## PtPdSi (F-43m)
PET-OMat-S (machine-learned potential) results
volume: 15.7 Å³/atom

## Sn3Ge5 (P-43m, no. 215)
PET-MAD-S 1.6 (machine-learned potential) results
volume: 27.5 Å³/atom